| formula | case | method | EB(Pt 4f7/2) (EF = 0, calibrated to one experimental line) [eV] | Pt 4f7/2 CLS relative to the substrate component [eV] |
|---|---|---|---|---|
| clean Pt(111) | surface Pt atom (bonded to 9 Pt, and to O of the adsorbate; 0.1 Å above the adsorbate-free surface's top heavy atom; one of 3 alike) beside adsorbed atomic O, coverage 0.94 × 10¹⁴ cm⁻² | RPBE ΔSCF on r2SCAN+rVV10 geometries | 71.21 | 0.15 |